Calculated properties

Q: What does r²SCAN give for the interstitial-substitutional N-S pair, with S replacing Al and displaced from the ideal lattice site, in cubic Al (aluminum) in No. 225 (108-site cell, d(N–S) = 3.49 Å, 1 host neighbor in common, CN(N–Al) = 4, CN(S–Al) = 3)?
A: The off-centre shift of sulfur relative to its lattice site is 0.86 Å.

Q: What does r²SCAN give for the interstitial-substitutional C-S pair (S on the Cu site) in cubic Cu (copper) in No. 225 (108-site cell, 1.75 Å separation, no common host neighbours, C with 4 Cu neighbours)?
A: The off-centre shift of sulfur relative to its lattice site is 0.66 Å.